FeCrRh2O6 (R3) by r2SCAN+U => ΔH_f -1.50 eV atom⁻¹
NaPbNbTcO6 (Cm) by HSE06 hybrid DFT => ΔH_f -1.96 eV atom⁻¹